Task: estimate the DFT (r2SCAN) result for Si₃B₄ (Pm).
Answer: density 2.33 g/cm^3, E_hull (compound itself excluded from the hull) 129 meV per atom and cohesive energy per atom 5.44 eV atom⁻¹

Q: What does r2SCAN+U give for Sr₂NiIrO₆ (C2/m)?
A: The density is 7.12 g/cm^3 and the E_hull (compound itself excluded from the hull) is -38 meV per atom.

Q: What does DFT (r2SCAN) give for Os₆B₅ (P6₃/mmc) (ISPIN = 1)?
A: The density is 16.92 g/cm^3, the cohesive energy per atom is 7.47 eV atom⁻¹ and the density of states at the Fermi level is 0.222 per eV per atom.

Q: What does DFT (r2SCAN) give for Ta₂VN₅ (C2/m)?
A: The V/N is 12.2 A^3/atom.

Task: estimate the DFT (r2SCAN) result for CaHfO (P3m1) (remark: the magnetic order is undecided).
Answer: largest site-resolved magnetic moment 0.07 μB, μ_0M_s 0.00 T and spin polarization ratio at the Fermi energy (absolute value) 3 %

Task: estimate the DFT (r2SCAN) result for CdGaAsS (R3m).
Answer: formation energy from the elements -0.62 eV atom⁻¹

Q: What does DFT (r2SCAN) give for InMo₃O₃ (C2/m)?
A: The V/N is 14.6 A^3/atom.

Task: estimate the r2SCAN+rVV10 result for Ca3Pm3TlSnN2 (R-3m) (remark: 4f moments left out).
Answer: magnetization M 0.00 μB per atom